Calculated properties

PrMnSi in P4/nmm / DFT (r2SCAN) / formation energy -0.60 eV atom⁻¹
Cs$_{2}$Rb$_{3}$KF$_{6}$ in C2/m / DFT (r2SCAN) / 2p-projected electron count per F site in the occupied bands 5.8 / normalized first moment of the occupied F 2p projected density of states about the VBM -0.45 eV
Sc$_{2}$NiCuGa$_{4}$ in Amm2 / DFT (r2SCAN) / abs. cross section per particle volume (small sphere in water, 400–700 nm) 13 μm²/μm³ / abs. cross section per particle volume (small sphere in water, 700–1350 nm) 4.1 μm²/μm³
SrIrN in P4$_{2}$/mmc / DFT (r2SCAN) / N quadrupolar coupling constant C$_{Q}$ (absolute value) 2.35 MHz / highest N NQR frequency 1.78 MHz
Zr3InN in R-3c / DFT (r2SCAN) / 2p-projected electron count per N site in the occupied bands 4.1 / mean energy of the filled nitrogen 2p states measured from the Fermi level -5.17 eV
Tl2Ba2CaCu2O8 in I4/mmm / r2SCAN+U / theoretical band gap in the presence of spin-orbit coupling 0.00 eV
GdNiGe$_{3}$ in Cmmm / DFT (r2SCAN) / g(E$_{F}$) 0.24 per eV per atom
Na$_{2}$VF$_{6}$ in C2/m / r2SCAN+U / valence band effective density of states N$_{v}$ at 300 K 4.7e+20 per cm³ / valence-band separation E$_{v1}$ − E$_{v2}$ within the VBM spin channel 2.64 eV / energy separation between the spin-up and spin-down valence-band maxima 2.73 eV
BaB4O7 in Pmn21 / DFT (r2SCAN) / single-crystal elastic constant C11 313 GPa / single-crystal elastic constant C12 104 GPa / single-crystal elastic constant C13 83.8 GPa / single-crystal elastic constant C22 347 GPa / single-crystal elastic constant C23 72.9 GPa / single-crystal elastic constant C33 342 GPa
Rb$_{2}$MoOF$_{5}$ in I4mm / r2SCAN+U / effective mass of conduction electrons within the a–b plane 14 m_0 / electron effective mass along c 11 m_0
Pd$_{8}$Zn$_{2}$Al in C2/m / DFT (r2SCAN) / ε$_{2}$^inter(3 eV) 11 / ε$_{2}$^inter(5 eV) 5.4
Lu3Tl5 in Cmcm / DFT (r2SCAN) / R(450 nm) 60 % / R(550 nm) 63 % / R(633 nm) 66 % / R(650 nm) 67 %